Computed values

1. delta1-molybdenum mononitride, dilute limit of Ir doping: DFT (r2SCAN) (remark: it replaces Mo; with a chemical potential of 0.0 eV for the replaced atom) solution energy referenced to the solute's elemental chemical potential 2.78 eV
2. Ti₃InN [Pm3̄m, cubic], dilute limit of Co doping: DFT (r2SCAN) (remark: it replaces In; with a chemical potential of -0.47 eV for the replaced atom) solution energy referenced to the solute's elemental chemical potential -0.05 eV
3. Ca₅Zn₃ [I4/mcm, tetragonal], dilute limit of Nb doping: DFT (r2SCAN) (remark: it replaces Ca; with a chemical potential of -0.02 eV for the replaced atom) solution energy referenced to the solute's elemental chemical potential 1.72 eV
4. MnPt [P4/mmm], dilute Ru solute: DFT (r2SCAN) (remark: it replaces Pt; with a chemical potential of -1.32 eV for the replaced atom) solution energy referenced to the solute's elemental chemical potential -0.04 eV
5. 413 MAX phase AlTi₄N₃, dilute limit of Mo doping: DFT (r2SCAN) (remark: it replaces Ti; with a chemical potential of -1.04 eV for the replaced atom) solution energy referenced to the solute's elemental chemical potential 0.85 eV
6. Pt₅InP [P4/mmm, tetragonal], dilute limit of Cu doping: DFT (r2SCAN) (remark: it replaces In; with a chemical potential of -2.02 eV for the replaced atom) solution energy referenced to the solute's elemental chemical potential -0.63 eV
7. Nb [Im-3m], dilute Ta solute: DFT (r2SCAN) (remark: it replaces Nb) solution energy referenced to the solute's elemental chemical potential -0.01 eV, solution energy E_sol at solute saturation 0.01 eV, relaxation volume ΔV_rel 0.0 Å³ per solute atom, binding energy E_b of the most strongly bound adjacent solute–vacancy pair 0.01 eV
8. α-Ti [P63/mmc], dilute Sr solute: DFT (r2SCAN) (remark: it replaces Ti) solution energy referenced to the solute's elemental chemical potential 3.29 eV, solution energy E_sol at solute saturation 3.29 eV, relaxation volume ΔV_rel 14.7 Å³ per solute atom, binding energy E_b of the most strongly bound adjacent solute–vacancy pair 1.22 eV